Relaxed structures from a DFT study of MoCl5 adsorbed on α-cristobalite SiO2(101) with 4.9 F per nm²

They can include metastable forms and reference structures, such as a clean host or a free molecule. Learned potentials proposed many of the starting structures, and made any amorphous part.

A slab (Cl5F8H8MoO56Si32, net moment 1 μB), relaxed in r2SCAN+rVV10 with the first 40 atoms held:
110
Lattice="12.8567 0 0 -2.0524 12.6918 0 0 0 29" pbc="T T F"
H 7.08 2.814 5
H 3.353 5.987 5
H -0.375 9.16 5
H 8.755 12.333 5
H 1.73 0.184 5.474
H 10.859 3.357 5.474
H 7.132 6.53 5.474
H 3.405 9.703 5.474
O 5.86 1.102 6.332
O 2.133 4.275 6.332
O 11.262 7.448 6.332
O 7.535 10.621 6.332
Si 6.589 2.542 6.355
Si 2.862 5.715 6.355
Si -0.866 8.888 6.355
Si 8.264 12.061 6.355
Si 2.254 0.294 6.843
O 9.267 0.518 6.773
Si 11.383 3.467 6.843
O 5.539 3.691 6.773
Si 7.656 6.64 6.843
O 1.812 6.864 6.773
Si 3.929 9.813 6.843
O 10.941 10.037 6.773
O 0 2.816 6.898
O 9.129 5.989 6.898
O 5.402 9.162 6.898
O 1.675 12.335 6.898
Si 5.232 0.017 7.345
O 2.383 1.84 7.29
Si 1.505 3.19 7.345
O 11.512 5.013 7.29
Si 10.634 6.363 7.345
O 7.785 8.186 7.29
Si 6.907 9.536 7.345
O 4.058 11.358 7.29
O 7.806 2.577 7.414
O 4.078 5.75 7.414
O 0.351 8.923 7.414
O 9.48 12.096 7.414
Si 9.104 1.717 7.844
Si 5.376 4.891 7.844
Si 1.649 8.064 7.845
Si 10.778 11.237 7.845
O 10.406 2.675 7.866
O 6.681 5.846 7.865
O 2.953 9.019 7.865
O -0.775 12.192 7.865
O 5.259 0.644 8.834
O 1.536 3.82 8.833
O 10.671 6.999 8.83
O 6.937 10.167 8.833
O 8.902 1.117 9.326
O 5.175 4.294 9.328
O 1.445 7.471 9.331
O 10.575 10.643 9.33
Si 4.71 0.379 10.329
O 0.239 2.107 10.31
Si 0.979 3.544 10.322
O 9.357 5.286 10.284
Si 10.106 6.722 10.313
O 5.614 8.473 10.308
Si 6.372 9.899 10.32
O 1.906 11.64 10.333
O 3.674 1.546 10.736
O -0.07 4.7 10.728
O 9.059 7.875 10.724
O 5.336 11.062 10.73
Si 9.514 1.267 10.816
Si 5.772 4.467 10.821
Si 2.047 7.626 10.824
Si -1.674 10.794 10.822
O 10.988 0.62 10.887
O 7.244 3.805 10.896
O 3.516 6.963 10.901
O -0.204 10.134 10.891
O 9.652 2.832 11.208
O 5.931 6.026 11.206
O 2.195 9.181 11.236
O -1.525 12.348 11.238
Si 12.496 0.993 11.306
Si 8.762 4.16 11.258
Si 5.026 7.35 11.301
Si 1.302 10.515 11.315
O 5.927 0.419 11.385
O 2.183 3.581 11.393
O 11.305 6.74 11.39
O 7.584 9.92 11.386
O 8.543 0.493 11.832
Si 3.498 2.746 11.804
O 4.779 3.716 11.834
Si -0.237 5.901 11.796
O 1.056 6.856 11.831
Si 8.893 9.076 11.793
O 10.193 10.022 11.83
Si 5.175 12.261 11.805
F 8.854 4.764 12.733
F 12.537 1.564 12.77
F 5.078 7.909 12.77
F 1.333 11.071 12.784
F 3.297 2.154 13.239
F -0.443 5.306 13.23
F 8.69 8.475 13.225
F 4.967 11.657 13.233
Cl 6.927 2.357 14.16
Cl 6.675 5.534 14.521
Cl 10.078 2.84 14.601
Mo 8.234 4.022 15.145
Cl 9.559 5.729 15.924
Cl 7.681 3.364 17.185

A slab (Cl5F8H8MoO56Si32, net moment 1 μB), relaxed in r2SCAN+rVV10 with the first 40 atoms held:
110
Lattice="12.8567 0 0 -2.0524 12.6918 0 0 0 29" pbc="T T F"
H 7.08 2.814 5
H 3.353 5.987 5
H -0.375 9.16 5
H 8.755 12.333 5
H 1.73 0.184 5.474
H 10.859 3.357 5.474
H 7.132 6.53 5.474
H 3.405 9.703 5.474
O 5.86 1.102 6.332
O 2.133 4.275 6.332
O 11.262 7.448 6.332
O 7.535 10.621 6.332
Si 6.589 2.542 6.355
Si 2.862 5.715 6.355
Si -0.866 8.888 6.355
Si 8.264 12.061 6.355
Si 2.254 0.294 6.843
O 9.267 0.518 6.773
Si 11.383 3.467 6.843
O 5.539 3.691 6.773
Si 7.656 6.64 6.843
O 1.812 6.864 6.773
Si 3.929 9.813 6.843
O 10.941 10.037 6.773
O 0 2.816 6.898
O 9.129 5.989 6.898
O 5.402 9.162 6.898
O 1.675 12.335 6.898
Si 5.232 0.017 7.345
O 2.383 1.84 7.29
Si 1.505 3.19 7.345
O 11.512 5.013 7.29
Si 10.634 6.363 7.345
O 7.785 8.186 7.29
Si 6.907 9.536 7.345
O 4.058 11.358 7.29
O 7.806 2.577 7.414
O 4.078 5.75 7.414
O 0.351 8.923 7.414
O 9.48 12.096 7.414
Si 9.104 1.718 7.845
Si 5.376 4.89 7.844
Si 1.649 8.064 7.844
Si 10.778 11.237 7.845
O 10.407 2.673 7.866
O 6.679 5.848 7.866
O 2.953 9.018 7.865
O -0.775 12.192 7.865
O 5.263 0.647 8.833
O 1.532 3.817 8.834
O 10.665 6.993 8.834
O 6.945 10.173 8.83
O 8.901 1.124 9.33
O 5.174 4.29 9.326
O 1.448 7.466 9.328
O 10.575 10.643 9.331
Si 4.698 0.38 10.321
O 0.233 2.119 10.332
Si 0.984 3.551 10.329
O 9.37 5.279 10.312
Si 10.109 6.716 10.322
O 5.633 8.458 10.281
Si 6.38 9.894 10.313
O 1.888 11.644 10.309
O 3.662 1.542 10.731
O -0.053 4.717 10.738
O 9.06 7.872 10.73
O 5.331 11.046 10.724
Si 9.508 1.274 10.822
Si 5.787 4.439 10.815
Si 2.046 7.638 10.82
Si -1.68 10.798 10.824
O 10.979 0.615 10.891
O 7.261 3.791 10.884
O 3.519 6.977 10.894
O -0.211 10.135 10.899
O 9.657 2.827 11.239
O 5.927 6.004 11.208
O 2.204 9.197 11.207
O -1.531 12.352 11.237
Si 12.485 0.995 11.315
Si 8.768 4.164 11.305
Si 5.037 7.332 11.257
Si 1.299 10.522 11.301
O 5.911 0.401 11.386
O 2.201 3.591 11.384
O 11.314 6.753 11.392
O 7.579 9.913 11.389
O 8.52 0.5 11.83
Si 3.502 2.742 11.805
O 4.817 3.665 11.832
Si -0.227 5.918 11.804
O 1.054 6.886 11.834
Si 8.893 9.073 11.796
O 10.186 10.027 11.832
Si 5.166 12.247 11.793
F 5.129 7.938 12.731
F 12.517 1.552 12.783
F 8.805 4.735 12.77
F 1.349 11.08 12.77
F 3.294 2.138 13.233
F -0.429 5.328 13.24
F 8.685 8.48 13.231
F 4.963 11.646 13.225
Cl 3.196 5.528 14.16
Cl 2.95 8.706 14.526
Cl 6.349 6.012 14.604
Mo 4.503 7.189 15.152
Cl 5.823 8.891 15.952
Cl 3.945 6.518 17.187

A slab (Cl5F8H8MoO56Si32, net moment 1 μB), relaxed in r2SCAN+rVV10 with the first 40 atoms held:
110
Lattice="12.8567 0 0 -2.0524 12.6918 0 0 0 29" pbc="T T F"
H 7.08 2.814 5
H 3.353 5.987 5
H -0.375 9.16 5
H 8.755 12.333 5
H 1.73 0.184 5.474
H 10.859 3.357 5.474
H 7.132 6.53 5.474
H 3.405 9.703 5.474
O 5.86 1.102 6.332
O 2.133 4.275 6.332
O 11.262 7.448 6.332
O 7.535 10.621 6.332
Si 6.589 2.542 6.355
Si 2.862 5.715 6.355
Si -0.866 8.888 6.355
Si 8.264 12.061 6.355
Si 2.254 0.294 6.843
O 9.267 0.518 6.773
Si 11.383 3.467 6.843
O 5.539 3.691 6.773
Si 7.656 6.64 6.843
O 1.812 6.864 6.773
Si 3.929 9.813 6.843
O 10.941 10.037 6.773
O 0 2.816 6.898
O 9.129 5.989 6.898
O 5.402 9.162 6.898
O 1.675 12.335 6.898
Si 5.232 0.017 7.345
O 2.383 1.84 7.29
Si 1.505 3.19 7.345
O 11.512 5.013 7.29
Si 10.634 6.363 7.345
O 7.785 8.186 7.29
Si 6.907 9.536 7.345
O 4.058 11.358 7.29
O 7.806 2.577 7.414
O 4.078 5.75 7.414
O 0.351 8.923 7.414
O 9.48 12.096 7.414
Si 9.104 1.718 7.845
Si 5.376 4.891 7.845
Si 1.649 8.065 7.844
Si 10.778 11.237 7.845
O 10.408 2.673 7.866
O 6.68 5.846 7.865
O 2.953 9.019 7.865
O -0.775 12.192 7.866
O 5.261 0.644 8.835
O 1.533 3.816 8.835
O 10.667 6.992 8.834
O 6.944 10.171 8.831
O 8.9 1.123 9.329
O 5.175 4.296 9.33
O 1.442 7.474 9.329
O 10.578 10.642 9.331
Si 4.703 0.361 10.322
O 0.242 2.101 10.322
Si 0.987 3.536 10.327
O 9.384 5.265 10.308
Si 10.116 6.705 10.322
O 5.651 8.433 10.277
Si 6.383 9.873 10.313
O 1.908 11.618 10.308
O 3.656 1.511 10.742
O -0.057 4.692 10.745
O 9.063 7.854 10.737
O 5.331 11.021 10.734
Si 9.51 1.265 10.82
Si 5.787 4.44 10.821
Si 2.056 7.624 10.819
Si -1.674 10.789 10.823
O 10.982 0.608 10.884
O 7.263 3.791 10.882
O 3.528 6.97 10.869
O -0.204 10.128 10.897
O 9.654 2.816 11.247
O 5.921 5.995 11.241
O 2.203 9.176 11.242
O -1.53 12.341 11.245
Si 12.489 0.986 11.309
Si 8.771 4.157 11.302
Si 5.037 7.334 11.284
Si 1.306 10.507 11.307
O 5.919 0.388 11.384
O 2.205 3.572 11.382
O 11.324 6.744 11.388
O 7.589 9.906 11.384
O 8.527 0.481 11.826
Si 3.505 2.721 11.804
O 4.823 3.639 11.825
Si -0.223 5.901 11.802
O 1.068 6.857 11.828
Si 8.898 9.063 11.795
O 10.196 10.011 11.83
Si 5.172 12.231 11.792
F 5.099 7.954 12.732
F 12.517 1.552 12.775
F 8.81 4.734 12.766
F 1.349 11.08 12.771
F 3.298 2.131 13.24
F -0.428 5.322 13.242
F 8.69 8.477 13.234
F 4.968 11.645 13.231
Cl 3.173 5.533 14.021
Cl 6.318 5.529 14.647
Cl 3.678 8.32 15.599
Mo 4.528 6.276 15.76
Cl 3.531 4.794 17.097
Cl 5.895 6.909 17.496

A slab (Cl5F8H8MoO56Si32, net moment 1 μB), relaxed in r2SCAN+rVV10 with the first 40 atoms held:
110
Lattice="12.8567 0 0 -2.0524 12.6918 0 0 0 29" pbc="T T F"
H 7.08 2.814 5
H 3.353 5.987 5
H -0.375 9.16 5
H 8.755 12.333 5
H 1.73 0.184 5.474
H 10.859 3.357 5.474
H 7.132 6.53 5.474
H 3.405 9.703 5.474
O 5.86 1.102 6.332
O 2.133 4.275 6.332
O 11.262 7.448 6.332
O 7.535 10.621 6.332
Si 6.589 2.542 6.355
Si 2.862 5.715 6.355
Si -0.866 8.888 6.355
Si 8.264 12.061 6.355
Si 2.254 0.294 6.843
O 9.267 0.518 6.773
Si 11.383 3.467 6.843
O 5.539 3.691 6.773
Si 7.656 6.64 6.843
O 1.812 6.864 6.773
Si 3.929 9.813 6.843
O 10.941 10.037 6.773
O 0 2.816 6.898
O 9.129 5.989 6.898
O 5.402 9.162 6.898
O 1.675 12.335 6.898
Si 5.232 0.017 7.345
O 2.383 1.84 7.29
Si 1.505 3.19 7.345
O 11.512 5.013 7.29
Si 10.634 6.363 7.345
O 7.785 8.186 7.29
Si 6.907 9.536 7.345
O 4.058 11.358 7.29
O 7.806 2.577 7.414
O 4.078 5.75 7.414
O 0.351 8.923 7.414
O 9.48 12.096 7.414
Si 9.104 1.718 7.844
Si 5.376 4.891 7.845
Si 1.65 8.066 7.842
Si 10.779 11.237 7.846
O 10.408 2.673 7.866
O 6.68 5.847 7.865
O 2.954 9.021 7.865
O -0.774 12.192 7.865
O 5.254 0.637 8.838
O 1.535 3.82 8.833
O 10.664 6.989 8.835
O 6.936 10.164 8.835
O 8.902 1.122 9.329
O 5.175 4.297 9.331
O 1.451 7.475 9.325
O 10.582 10.642 9.332
Si 4.703 0.359 10.329
O 0.249 2.085 10.296
Si 0.972 3.53 10.316
O 9.346 5.276 10.299
Si 10.1 6.706 10.32
O 5.637 8.448 10.312
Si 6.382 9.883 10.323
O 1.92 11.609 10.335
O 3.656 1.513 10.744
O -0.093 4.667 10.727
O 9.059 7.867 10.731
O 5.337 11.04 10.738
Si 9.515 1.277 10.817
Si 5.778 4.444 10.824
Si 2.05 7.608 10.819
Si -1.671 10.787 10.827
O 10.983 0.615 10.887
O 7.246 3.779 10.898
O 3.525 6.956 10.889
O -0.2 10.128 10.902
O 9.655 2.831 11.232
O 5.926 5.998 11.242
O -1.528 12.339 11.248
Si 12.494 0.986 11.302
Si 8.756 4.162 11.303
Si 5.033 7.332 11.303
O 2.194 9.156 11.263
Si 1.307 10.496 11.328
O 5.922 0.406 11.385
O 2.182 3.572 11.384
O 11.304 6.725 11.392
O 7.592 9.918 11.388
O 8.531 0.503 11.829
Si 3.489 2.727 11.798
O 4.788 3.673 11.83
Si -0.244 5.875 11.792
O 1.059 6.81 11.793
Si 8.898 9.068 11.798
O 10.198 10.013 11.833
Si 5.178 12.253 11.792
F 12.533 1.573 12.759
F 8.804 4.737 12.764
F 5.075 7.912 12.767
F 1.351 11.072 12.79
F 3.283 2.15 13.24
F -0.436 5.28 13.227
F 8.689 8.479 13.233
F 4.976 11.674 13.235
Cl 2.896 5.807 14.273
Cl 0.696 8.101 14.781
Cl 3.52 9.633 15.046
Mo 2.809 7.613 15.606
Cl 4.874 7.045 16.446
Cl 1.907 7.288 17.62
